First-principles data

We ran r2SCAN+rVV10 on CoFe [#65] and found that its electronic density of states near the Fermi level (within about 0.2 eV) is 0.716 states/eV per atom, its spin polarisation near the Fermi level is -63.91 % and its largest on-site spin moment is 2.754 μB. Experiment gives Fe0.5Co0.5 (alloy) an ordered moment of 2.9 μB (for Fe, neutron diffraction).
When GeO2PbTe [#107] is calculated with rev-vdW-DF2, the electronic density of states near the Fermi level (within about 0.2 eV) is 0.445 states/eV per atom.
We ran r2SCAN on Ca3CdLa3Pb [#166] and found that its electronic density of states near the Fermi level (within about 0.2 eV) is 0.988 states/eV per atom.
We ran PBE on Al2CoCu2Ti [#38] and found that its electronic density of states near the Fermi level (within about 0.2 eV) is 0.537 states/eV per atom.
We ran PBE on AlCoTi2 [#123] and found that its electronic density of states near the Fermi level (within about 0.2 eV) is 1.154 states/eV per atom, its Fermi velocity averaged over the Fermi surface is 1.913 10⁵ m/s, its spin polarisation near the Fermi level is 10.10 %, its largest on-site spin moment is 0.374 μB, its isotropically averaged Drude plasma energy is 3.499 eV and its unscreened plasma energy in the basal plane is 3.433 eV.
We ran PBE+D3(BJ) on TiMoS3Se [P3m1] (remark: doubtful) and found that its electronic density of states near the Fermi level (within about 0.2 eV) is 0.183 states/eV per atom.
We ran WC on tetragonal Al3Zr (+4.5% (001) biaxial strain) and found that its electronic density of states near the Fermi level (within about 0.2 eV) is 0.334 states/eV per atom.
We ran PBEsol on Ti2GaAl [Cmmm] (-0.75% uniaxial strain along [010]) and found that its electronic density of states near the Fermi level (within about 0.2 eV) is 0.843 states/eV per atom, its Fermi velocity averaged over the Fermi surface is 3.208 10⁵ m/s, its E_strained − E_unstrained is 0.304 meV per atom and its applied uniaxial stress (σ > 0 for tension) is -0.890 GPa.
When SiTi [#65] (+1.2% (100) biaxial strain) is calculated with WC, the electronic density of states near the Fermi level (within about 0.2 eV) is 0.571 states/eV per atom.
When PbS2Ta [#194] (-1.6% (0001) biaxial strain) is calculated with PBEsol (remark: doubtful), the electronic density of states near the Fermi level (within about 0.2 eV) is 0.362 states/eV per atom.
We ran LDA on a freestanding sheet of SeTeV (uniaxial strain εyy = +0.75%, y in-plane and ⊥ shortest lattice vector) and found that its electronic density of states near the Fermi level (within about 0.2 eV) is 0.899 states/eV per atom, its spin polarisation near the Fermi level is -1.71 % and its largest on-site spin moment is 0.462 μB.
We ran PBE on Cu3Ni [#65] (-2.4% (100) biaxial strain) and found that its electronic density of states near the Fermi level (within about 0.2 eV) is 0.524 states/eV per atom, its Fermi velocity averaged over the Fermi surface is 4.830 10⁵ m/s, its E_strained − E_unstrained is 11.69 meV per atom and its average in-plane stress (σxx + σyy)/2 (tensile > 0) is -6.471 GPa.